Calculated properties

Q: What does SevenNet-l3i5 (machine-learned potential) give for a sheet of SnGe3Se4 (-0.8% biaxial strain in its plane)?
A: The strain energy per atom is 0.735 meV atom⁻¹ and the average in-plane stress (tensile positive) is -0.347 N/m.